Calculated properties

compound & space group & theory & average electron effective mass [mₑ] \\
\hline
C2H15MgNO11S & P-1 & r2SCAN+rVV10 & 9.10 \\